Compound & Symmetry & System & Method & Volume [Å³/atom] \\
\hline
Ga4N3As & P3m1 & - & GFN1-xTB (tight binding) & 15.7 \\
fluoroperovskite cesium calcium fluoride & - & ε$_{biax}$ = +2% in the (001) plane & DFT (PBE) & 19.8 \\